Computed values

transition-state theory on optB88-vdW//r2SCAN+rVV10 gives the reaction [C2H2N3]* + Mo(CO)6 → [C2H2N3]Mo(CO)5* + CO at a full inhibitor layer of 1,2,4-triazole (bound by triazole + NH2* → C2H2N3* + NH3; 3.4 per nm²), less one molecule per cell, on a-Si$_3$N$_4$ with 4.3 NH$_2$/nm² and 4.3 NH/nm² (1.16 nm² slab cell, gas phase at 10 Pa) (remark: not checked against measurements; its edge-sharing tetrahedra may be unusually reactive; one patch of a glass that a learned potential made; the slab has a lower form; with estimated vibrations) a base-10 logarithm of the per-site net rate in s⁻¹ at 150 °C, assuming no competing reactions of -5.9, a base-10 logarithm of the per-site net rate in s⁻¹ at 250 °C, assuming no competing reactions of -4.7 and a base-10 logarithm of the per-site net rate in s⁻¹ at 350 °C, assuming no competing reactions of -3.9.

transition-state theory on r2SCAN+rVV10 gives the reaction Ru(tmm)(CO)3 → Ru(tmm)(CO)2* + CO (Ru(tmm)(CO)3 = tricarbonyl(trimethylenemethane)ruthenium) at a full inhibitor layer of CF3COOH (bound by CF3COOH + OH* → C2O2F3* + H2O; 3.4 per nm²), less one molecule per cell, on amorphous SiO$_2$ with 4.1 OH per 100 Å² of surface (1.45 nm² slab cell, gas phase at 10 Pa) (remark: not checked against measurements; an unconfirmed saddle; one patch of a glass that a learned potential made; the slab has a lower form; with estimated vibrations) a base-10 logarithm of the per-site net rate in s⁻¹ at 150 °C, assuming no competing reactions of -17.4, a base-10 logarithm of the per-site net rate in s⁻¹ at 250 °C, assuming no competing reactions of -14.4 and a base-10 logarithm of the per-site net rate in s⁻¹ at 350 °C, assuming no competing reactions of -12.3.

transition-state theory on r2SCAN+rVV10 gives the reaction [C2H3O2]* + RuCp2 → C5H5* + [C2H3O2]Ru(C5H5)* (RuCp2 = bis(cyclopentadienyl)ruthenium) at a full inhibitor layer of acetic acid (bound by AcOH → C2H3O2* + ½ H2; 7.6 per nm²) on Ru (0001), bare (1.57 nm² slab cell, gas phase at 10 Pa) (remark: not checked against measurements; from a constrained structure, not a true saddle; the final products' energy is unknown; with estimated vibrations) a base-10 logarithm of the per-site net rate in s⁻¹ at 150 °C, assuming no competing reactions of -67.0, a base-10 logarithm of the per-site net rate in s⁻¹ at 250 °C, assuming no competing reactions of -54.2 and a base-10 logarithm of the per-site net rate in s⁻¹ at 350 °C, assuming no competing reactions of -45.6.